Computed values

bare Ru(0001) surface, F atom (bonded to 3 Ru of the surface; one of 3 alike) of the adsorbed product of the step WF4* → WF3* + F* (earlier: WF6 dissociates at its bond to F, then the fragment gives F to the face), surface coverage 0.99 nm⁻² | r2SCAN ΔSCF on r2SCAN+rVV10 geometries (remark: its lab check passed, but had no case like this; the product may have lower forms) | F 1s BE (vs. E_F, one-point calibration to experiment): 683.15 eV
amorphous Al2O3 with 7.2 F per nm², surface F atom (bonded to Al, and to Al of the adsorbate; 0.4 Å above the adsorbate-free surface's top heavy atom) beside intact adsorbed AlMe3, coverage 0.90 per nm² | r2SCAN ΔSCF on r2SCAN+rVV10 geometries (remark: its lab check passed, but had no case like this; one small patch, and a learned potential made the glass; the surface is metastable, as it has a lower form; partly dissociated, with a bond stretched by over 18%; at best metastable, as a reacted form is lower; a bond of the surface opens) | E_B(F 1s) (adsorbate-free surface E_vac = 0, calibrated to one experimental line): 693.80 eV
clean (1̄11) face of HfO₂ in the monoclinic phase, F atom (bonded to W; one of 4 alike) of intact adsorbed WF6, surface coverage 0.76 nm⁻² | PBEsol ΔSCF on r2SCAN+rVV10 geometries (remark: its lab check passed, but had no case like this; at best metastable, as a reacted form is lower) | E_B(F 1s) (adsorbate-free surface E_vac = 0, calibrated to one experimental line): 690.35 eV
amorphous SiO₂ with a surface OH density of 4.1 nm⁻², F atom (bonded to B; accepting 2 H bonds from O) of intact adsorbed BF3, surface coverage 0.69 nm⁻² | HSE06 ΔSCF on r2SCAN+rVV10 geometries (remark: its lab check passed, but had no case like this; one small patch, and a learned potential made the glass; the surface is metastable, as it has a lower form; at best metastable, as a reacted form is lower) | E_B(F 1s) (adsorbate-free surface E_vac = 0, calibrated to one experimental line): 692.37 eV